{"formula": "RbLaHf2S6", "sg": "P4/mmm", "xc": "GGA-PBEsol", "electron effective mass [mₑ]": 0.24}
{"formula": "CdI2", "sg": "R-3m, No. 166", "xc": "PBE+D3(BJ)", "remark": "without LO-TO splitting", "ω_max(Γ) [cm-1]": 133}
{"formula": "Sc3AlN4", "sg": "Cmmm, No. 65", "xc": "HSE", "calculated smallest valence-to-conduction band gap at the same k-point [eV]": 1.351}
{"formula": "AlTaO4", "sg": "Pc, No. 7", "xc": "LDA", "remark": "without LO-TO splitting", "ω_max(Γ) [cm-1]": 872}
{"formula": "PbSi5Ge6", "sg": "P3m1, No. 156", "case": "+3% uniaxial strain along [0001]", "xc": "GGA-PBE", "V/N [Å3/atom]": 24}
{"formula": "In3GaTeSe3", "sg": "P3m1", "case": "+2.4% biaxial strain in the (0001) plane", "xc": "HSE06@PBE", "remark": "doubtful: the gap is so narrow that the bands may be crossed or inverted", "calculated smallest valence-to-conduction band gap at the same k-point [eV]": 0.076}
{"formula": "LiAgSe", "sg": "P21", "case": "+1% biaxial strain in the (001) plane", "xc": "GGA-PBEsol", "lattice constant a [Å]": 4.146, "unit-cell edge length b [Å]": 7.944, "unit cell dimension c [Å]": 6.683, "D_calc [g/cm³]": 5.849, "mean nearest-neighbor separation [Å]": 2.639, "shortest Li–neighbor distance in the first coordination shell [Å]": 2.606}
{"formula": "Sr2NbPbO6", "sg": "P4/mmm", "xc": "r²SCAN", "ΔEf [eV atom⁻¹]": -2.6}
{"formula": "Ni3GaBi", "sg": "P-6m2, No. 187", "xc": "MACE-MPA-0 (machine-learned potential)", "min. optical phonon freq. at Γ (imag. as negative) [cm-1]": 39.83}
{"formula": "Ge4S3Te", "sg": "R-3m, No. 166", "xc": "PET-OMAD-S (machine-learned potential)", "elastic stiffness constant C44 [GPa]": 58.22, "Poisson's ratio νH in the Hill approximation": 0.270, "polycrystalline P-wave velocity [km/s]": 4.656, "aggregate shear-wave velocity VS [km/s]": 2.615, "Debye temperature from elastic constants [K]": 316.0}
{"formula": "TaMoS4", "sg": "P-6m2", "xc": "LAK", "remark": "doubtful: it includes the strain energy of another functional's geometry", "ΔEf [eV atom⁻¹]": -1.0}
{"formula": "TiPdAlAs", "sg": "Pmn2_1, No. 31", "case": "-0.8% uniaxial strain along [010]", "xc": "PET-MAD-S 1.6 (machine-learned potential)", "V/N [Å3/atom]": 17}
{"formula": "InAlPBi", "sg": "R3m, No. 160", "xc": "GGA-PBEsol", "V/N [Å3/atom]": 28}
{"formula": "MoSSe", "case": "nanosheet", "xc": "GGA-PBE", "remark": "doubtful", "CBM depth below vacuum [eV]": 4.4}
{"formula": "W2MoO9", "sg": "Cmmm, No. 65", "case": "-3% biaxial strain in the (010) plane", "xc": "GGA-PBEsol", "calculated smallest valence-to-conduction band gap at the same k-point [eV]": 0.979}
{"formula": "PtMn3", "sg": "Pm-3m, No. 221", "xc": "WC", "remark": "not the ground state", "net spin moment [μ_B/atom]": 0.5}
{"formula": "ZrGe2SiO8", "sg": "Cmmm, No. 65", "xc": "MACE-MPA-0+D3(BJ) (machine-learned potential)", "ΔEf [eV atom⁻¹]": -2.5}
{"formula": "MgCd3S3Se", "sg": "Pm, No. 6", "case": "on the lattice of MgZn3S3Se", "xc": "GGA-PBE", "directionally averaged hole effective mass (harmonic mean) [mₑ]": 0.435}
{"formula": "ZrSnSe4", "sg": "C2/m, No. 12", "case": "-1% uniaxial strain along [001]", "xc": "r2SCAN+D3(BJ)", "V/N [Å3/atom]": 26}
{"formula": "In2AlN3", "sg": "P3m1, No. 156", "xc": "HSE", "calculated smallest valence-to-conduction band gap at the same k-point [eV]": 1.295}
{"formula": "SnGe2SiO8", "sg": "P2/m", "case": "-0.5% biaxial strain in the (001) plane", "xc": "GGA-PBEsol", "lattice constant a [Å]": 4.401, "unit-cell edge length b [Å]": 2.909, "unit cell dimension c [Å]": 9.038, "D_calc [g/cm³]": 6.027, "mean nearest-neighbor separation [Å]": 1.865, "shortest Si–neighbor distance in the first coordination shell [Å]": 1.785}
{"formula": "MgSc2Se4", "case": "nanosheet", "xc": "GGA-PBEsol", "mean nearest-neighbor separation [Å]": 2.536, "distance between the outermost atomic planes [Å]": 9.821, "lattice constant a [Å]": 4.089, "average distance from the Sc site to its 4 nearest neighbors [Å]": 2.556}
{"formula": "fresnoite (Ba2TiSi2O8)", "xc": "GGA-PBE", "ΔEf [eV atom⁻¹]": -3.0}
{"formula": "Ga6Al2TeSe7", "sg": "P3m1, No. 156", "case": "+1% biaxial strain in the (10-10) plane", "xc": "r2SCAN+D3(BJ)", "directionally averaged hole effective mass (harmonic mean) [mₑ]": 0.280, "total energy per atom referenced to zero strain [meV atom⁻¹]": 0.874, "average in-plane stress (tensile positive) [GPa]": 0.665}
{"formula": "CdSnO2", "case": "nanosheet", "xc": "LDA", "CBM depth below vacuum [eV]": 3.6}
{"formula": "Al2AsSb", "sg": "R3m, No. 160", "xc": "LDA", "ΔEf [eV atom⁻¹]": -0.3}
{"formula": "NiAg2In", "sg": "P3m1", "xc": "PET-OMat-S (machine-learned potential)", "V/N [Å3/atom]": 18}
{"formula": "ZrVSi", "sg": "P4/nmm, No. 129", "xc": "r²SCAN", "electronic DOS in a window of about ±0.2 eV centered on the Fermi energy [states/eV per atom]": 0.451}
{"formula": "Ag2AlInTe4", "sg": "I-4, No. 82", "xc": "r²SCAN", "ΔEf [eV atom⁻¹]": -0.4}
{"formula": "InAu2Sb3", "sg": "P3m1, No. 156", "xc": "SCAN", "electronic DOS in a window of about ±0.2 eV centered on the Fermi energy [states/eV per atom]": 0.554}
{"formula": "Ge2Si3C5", "sg": "P3m1", "case": "-1.5% biaxial strain in the (0001) plane", "xc": "GGA-PBE", "ε⊥ (normal to the (0001) plane) [%]": 0.330}
{"formula": "chalcopyrite CuGaSe2", "case": "+0.5% biaxial strain in the (001) plane", "lab value": "unstrained CuGaSe2 (chalcopyrite, I-42d): highest zone-centre phonon = 273 cm⁻¹ (single crystal, E mode, Raman)", "xc": "GGA-PBE", "remark": "without LO-TO splitting", "ω_max(Γ) [cm-1]": 228}